Computed values

Q: What does PET-MAD (a learned potential) give for O hopping along Si²⁺-Si³⁺-O at a Si(001)/SiO2 interface, model B (entry 16: Si-Si 2.32 Å, Si-O-Si 138°) at +2.0% strain with charge +1?
A: The formation energy referenced to the atom in crystalline Si and the host in the same charge state is -2.06 eV and the net energy change on hopping is 6.44 eV.